Computed values

| crystal | case | method | remark | net s spin on the atom (in its PAW sphere) [electrons] | net p spin on the atom (in its PAW sphere) [electrons] | net d spin on the atom (in its PAW sphere) [electrons] |
|---|---|---|---|---|---|---|
| InGaZnO<sub>4</sub> in the amorphous phase | Zn atom (neighbours O at 1.89, 1.91, 1.91 and 2.47 Å; nearest metal Ga at 2.92 Å; 4.52 Å from the defect) at an O vacancy holding one H (charge 0; as H on metal; the missing O was bonded to 3 In and 1 Zn; nearest metals Zn at 1.8 Å, In at 2.2 Å, In at 2.4 Å, In at 2.6 Å and Zn at 3.0 Å) | HSE06 on r2SCAN geometries | a learned potential made the glass; it may ionize in a larger cell; this form is never the stable one in HSE06 | 0.004 | 0.010 | 0.009 |